Simulation summary

[r2SCAN+U] orthorhombic manganic oxide (No. 61): shear modulus μ = 53 GPa, Young's modulus = 143 GPa